At the PBEsol+DMFT at 600 K, paramagnetic level, spinel tricobalt tetroxide (double counting: following, kelvin: 600) shows a paramagnetic bandgap E_g calculated with DMFT of 0.0 eV, a largest long-lived local moment along one axis in paramagnetic DMFT of 4.8 μ_B and a maximum instantaneous local moment along a single axis (DMFT) of 4.82 μ_B.